Simulation summary

| Formula | Symmetry | System | Functional | Remark | Result | experiment |
|---|---|---|---|---|---|---|
| stishovite (silica) | - | (100) slab, slab thickness = 8.4 Å | r²SCAN | - | CBM depth below vacuum 3.45 eV | SiO2 (phase not stated): electron affinity = 0.9 eV |
| PdGeS3 | Cmc21 | 2D sheet, number of layers: 2 | DFT-LDA | - | ionization potential (IP) 5.68 eV | - |
| Co2ZrY | P4/mmm | (110) slab, slab thickness = 4.5 Å | GGA-PBEsol | - | average distance from each atom to its closest neighbor 2.454 Å; extent of the slab's atomic coordinates along the surface normal 2.550 Å; minimum nearest-neighbour distance 2.375 Å | - |
| Sn2Ag3Ni3 | Pmm2 | neutral Ni-site vacancy (VNi) (site 1 of 2), 32-atom simulation cell, with respect to the elemental phases | GGA-PBEsol | - | E_f 0.43 eV | - |
| LaZnAl | C2/m | neutral C interstitial, 24-atom cell, from the pure elements | GGA-PBEsol | - | E_f 1.01 eV | - |
| NaH3N2C2O3 | P21/m | As substituting for O (AsO) (site 1 of 3), 1/12 substitution | r²SCAN | - | M_tot per cell 1 μ_B; max. atomic spin moment m_s 0.239 μ_B | - |
| Ag2CaTeSe4 | Imma | neutral Ag-site vacancy (VAg) (site 2 of 2), 32-atom simulation cell, with respect to the elemental phases | r²SCAN+D3(BJ)-ATM | doubtful: it includes the strain energy of another functional's geometry | E_f 0.44 eV | - |
| Al2SiTe | I-42d | (110) slab, slab thickness = 6.3 Å | mBEEF | doubtful: it includes the strain energy of another functional's geometry | γ_surf 0.77 J/m2 | - |
| Y6SbP2S3 | C2/m | Te substituting for P (TeP), x_Te = 12.5% | r²SCAN+SOC | - | average DOS within approximately ±0.4 eV of the Fermi level 0.329 states/eV per atom | - |
| Al5RuTaTi | P4/mmm | - | HSE | - | average DOS within approximately ±0.4 eV of the Fermi level 0.440 states/eV per atom | - |
| ordered SrMg0.5Zn0.5 | - | (110) slab, slab thickness of about 14 Å, indexed in the ordered cell, Zn atoms nearest the surface replaced with Ag | HSE | - | average DOS within approximately ±0.2 eV of the Fermi level 0.715 states/eV per atom | - |
| HfSrP2 | R3m | - | r²SCAN+SOC | doubtful: it includes the strain energy of another functional's geometry | E_form -1.32 eV atom⁻¹ | - |
| VW8 | I4/mmm | (110) surface, 6.6 Å film | r²SCAN+rVV10 | - | vacuum work function 5.01 eV | - |
| MgSrBa2 | P4/mmm | Ca substituting for Mg (CaMg), 1/8 substitution | GGA-PBEsol | - | average DOS within approximately ±0.4 eV of the Fermi level 1.319 states/eV per atom | - |
| CoAu2CuSn4 | P3m1 | (11-20) surface, 10.3 Å film | HSE | - | vacuum work function 4.52 eV | - |
| LiBaInCl6 | P312 | (11-20) surface, 9.9 Å film | HSE | - | CBM depth below vacuum 3.63 eV | - |
| Nb2ScO6 | P21/c | (001) slab, slab thickness = 11.3 Å | MS-B86bl | doubtful: it includes the strain energy of another functional's geometry | γ_surf 0.58 J/m2 | - |
| Ga2Se2S3 | Cm | - | DFT-LDA | doubtful: it includes the strain energy of another functional's geometry | formation energy referenced to the I4/m phases of Ga2Se5 and Ga2S5 -16.65 meV/atom | - |
| AlBa | R-3m | Ga substituting for Al (GaAl), 1/14 substitution | GGA-PBEsol | - | calculated energy separation between the highest filled and lowest empty states 0.000 eV | - |
| Ti3S4Se2 | P3m1 | P substituting for Se (PSe) (site 2 of 2), 1/8 substitution | rVV10 | - | average DOS within approximately ±0.4 eV of the Fermi level 0.301 states/eV per atom | - |
| ordered Ga0.6Al0.4As | I-4m2 | (100) slab, slab thickness = 4.0 Å | DFT-LDA | - | ionization potential (IP) 5.47 eV | - |
| BaI2O6 | C2/c | N substituting for O (NO) (site 3 of 3), 1/24 substitution | r²SCAN+D4 | - | substitution energy 4.78 eV | - |
| ZrRhCuIn | F-43m | - | PET-OMAD-S (machine-learned potential) | - | lowest ω_opt(Γ) (< 0 if imaginary) 99.83 cm-1 | - |
| Ga2NiBa | Cmcm | (001) slab, slab thickness = 14.1 Å | r²SCAN+rVV10 | doubtful: it includes the strain energy of another functional's geometry | γ_surf 1.06 J/m2 | - |
| CoTiGe2 | P4/nmm | - | r²SCAN+SOC | - | average DOS within approximately ±0.4 eV of the Fermi level 0.562 states/eV per atom | - |
| Zn4PdAg3Ba2 | C222 | - | r²SCAN+SOC | doubtful: it includes the strain energy of another functional's geometry | formation energy referenced to the I4/mmm phases of BaAg2Zn2 and BaPd2Zn2 5.520 meV/atom | - |
| Ca2Sb2O7 | Fd-3m | neutral Ca vacancy, 44-atom cell | r²SCAN | - | mean outward NN displacement Δr around the defect 0.075 Å; maximum host-atom displacement 0.138 Å | - |
| Ca6S5 | C2/m | - | HSE | - | a-axis lattice constant 6.959 Å; unit-cell parameter b 12.05 Å; cell length c 6.960 Å; calculated density 2.418 g/cm³; average distance from each atom to its closest neighbor 2.841 Å; angle β between the conventional lattice vectors a and c 109.5 deg | - |
| InTeS2 | R-3m | (11-20) surface, 7.5 Å film | GGA-PBEsol | - | calculated E_g 0.00 eV | - |
| Pd4Rh | R-3m | - | r²SCAN+SOC | - | average DOS within approximately ±0.4 eV of the Fermi level 1.617 states/eV per atom | - |
| Sn2NiPd | P-3m1 | (11-20) slab, slab thickness = 8.0 Å | GGA-PBEsol | - | average DOS within approximately ±0.2 eV of the Fermi level 0.632 states/eV per atom | - |
| AlZnCuCa | R3m | - | r²SCAN | - | average DOS within approximately ±0.2 eV of the Fermi level 0.387 states/eV per atom; avg. Fermi velocity v_F 7.122 10⁵ m/s | - |